Computed values

Calculations on a neutral Zn vacancy defect in GaZnCa6 in I4/mmm (32-atom cell, from the pure elements) with DFT-HSE06 (remark: doubtful: it includes the strain energy of another functional's geometry) yield an E_f of 0.73 eV.
Calculations on a neutral Zn vacancy defect (site 1 of 3) in Zn6Ag6Sr in C2/m (26-atom cell, from the pure elements) with DFT-HSE06 (remark: doubtful: it includes the strain energy of another functional's geometry) yield an E_f of 0.82 eV.
With MACE-MPA-0 (machine-learned potential), we obtain for a neutral S vacancy defect in ordered HgS0.5Se0.5 in I-42d (32-atom cell, from the pure elements) an E_f of 1.89 eV.
Calculations on a neutral Al antisite on the P site (site 1 of 2) in Al3P2As in P3m1 (24-atom cell, from the pure elements) with DFT-r2SCAN (remark: doubtful) yield an E_f of 4.40 eV.
Calculations on neutral B at an interstitial site in Zr4PN2 in Cmcm (28-atom cell, from the pure elements) with r2SCAN+rVV10 (remark: doubtful: it includes the strain energy of another functional's geometry) yield an E_f of 0.93 eV.
Calculations on neutral Xe at an interstitial site in PtSrTeO6 in P312 (27-atom cell, from the pure elements) with rMS-RPBEl yield an E_f of 5.90 eV.
With DFT-r2SCAN, we obtain for a neutral Pd vacancy defect (site 1 of 5) in AgPd14Sc in P4/mmm (32-atom cell, from the pure elements) an E_f of 1.52 eV.
With rMS-RPBEl, we obtain for a neutral Nb antisite on the Sc site in Pd6NbSc in P4/mmm (32-atom cell, from the pure elements) (remark: doubtful: it includes the strain energy of another functional's geometry) an E_f of 2.78 eV.
Calculations on a neutral Zr vacancy defect in ZrRu2PbO6 in R3 (40-atom cell, from the pure elements) with DFT-r2SCAN yield an E_f of 6.75 eV.
With DFT-HSE06, we obtain for a neutral Sc antisite on the In site in GaIn2Sc2N5 in R-3m (30-atom cell, from the pure elements) an E_f of -4.66 eV.
Calculations on a neutral Pt vacancy (site 1 of 4) in Ca3LaPt8 in P3m1 (36-atom cell, from the pure elements) with r2SCAN+SOC (remark: doubtful: it includes the strain energy of another functional's geometry) yield an E_f of 1.56 eV.
Calculations on a neutral Ag antisite on the Y site (site 1 of 2) in Ga12AgY3 in P4/mmm (32-atom cell, from the pure elements) with DFT-PBEsol yield an E_f of 3.31 eV.
With DFT-PBEsol, we obtain for a neutral O vacancy defect in PdRaO2 in Cmcm (32-atom cell, from the pure elements) an E_f of 2.60 eV.
Calculations on a neutral In antisite on the Y site in In2Y6CO in Fm-3m (30-atom cell, from the pure elements) with vdW-DF2 (remark: doubtful: it includes the strain energy of another functional's geometry) yield an E_f of 1.77 eV.
With MACE-MPA-0 (machine-learned potential), we obtain for a neutral Zn antisite on the Rh site in Zn2NiRh in P4/mmm (32-atom cell, from the pure elements) an E_f of 0.85 eV.
Calculations on a neutral In vacancy defect (site 1 of 4) in GaIn4As3Sb2 in Cm (30-atom cell, from the pure elements) with DFT-r2SCAN (remark: doubtful) yield an E_f of 2.83 eV.
With MACE-MPA-0 (machine-learned potential), we obtain for a neutral Bi interstitial in Bi2Ti6N in P-3m1 (27-atom cell, from the pure elements) an E_f of 3.62 eV.
With DFT-PBEsol, we obtain for a neutral Fe interstitial in BaFe2C2 in I4/mmm (25-atom cell, from the pure elements) an E_f of 2.27 eV.
Calculations on a neutral Br antisite on the Cl site in SrClBr in P4/nmm (24-atom cell, from the pure elements) with vdW-DF3-opt1 yield an E_f of 0.49 eV.
With r2SCAN+D3(BJ)-ATM, we obtain for a neutral As interstitial in In5NAs4 in I-4 (30-atom cell, from the pure elements) an E_f of 3.02 eV.
With DFT-HSE06, we obtain for a neutral In vacancy defect in InLuBa2Se5 in P21 (36-atom cell, from the pure elements) an E_f of 3.60 eV.
With DFT-r2SCAN, we obtain for a neutral Al vacancy defect (14-fold site) in Al6Ni2CoRu3 in I4/mmm (24-atom cell, from the pure elements) an E_f of 3.83 eV.
With DFT-r2SCAN, we obtain for a neutral Ba vacancy defect in Ba2CN2I2 in C2/m (28-atom cell, from the pure elements) an E_f of 7.44 eV.
Calculations on a neutral La vacancy defect in SnAg4La in F-43m (24-atom cell, from the pure elements) with AM05 (remark: doubtful: it includes the strain energy of another functional's geometry) yield an E_f of 2.38 eV.
Calculations on a neutral N vacancy (site 3 of 3) in Nb5MoC3N3 in P3m1 (48-atom cell, from the pure elements) with DFT-PBEsol yield an E_f of 2.49 eV.
Calculations on neutral B at an interstitial site in SnInNi6 in P-6m2 (24-atom cell, from the pure elements) with DFT-HSE06 (remark: doubtful: it includes the strain energy of another functional's geometry) yield an E_f of -1.01 eV.
Calculations on neutral Cu at an interstitial site in ordered ZnS0.25Se0.75 in P3m1 (32-atom cell, from the pure elements) with DFT-PBEsol yield an E_f of 2.52 eV.
With vdW-DF2, we obtain for a neutral Si vacancy (site 1 of 12) in SnSi6 in Cm (42-atom cell, Sn-rich) (remark: doubtful: it includes the strain energy of another functional's geometry) an E_f of -0.01 eV.
Calculations on a neutral As vacancy defect (site 1 of 4) in Al5InAs6 in R3 (24-atom cell, from the pure elements) with DFT-HSE06 (remark: doubtful: it includes the strain energy of another functional's geometry) yield an E_f of 4.91 eV.
With DFT-HSE06, we obtain for a neutral Ni antisite on the Al site (next to 4 Al, 4 Nb and 4 Ni) in Al4Ni2MoNb in P-4m2 (32-atom cell, from the pure elements) (remark: doubtful: it includes the strain energy of another functional's geometry) an E_f of 0.40 eV.
Calculations on a neutral Au vacancy (site 3 of 5) in Au14AgAl in P4/mmm (32-atom cell, from the pure elements) with DFT-r2SCAN yield an E_f of 0.46 eV.
With DFT-PBEsol, we obtain for a neutral Te antisite on the S site (site 1 of 3) in Hg2Cd4S5Te in C222 (24-atom cell, from the pure elements) an E_f of 0.58 eV.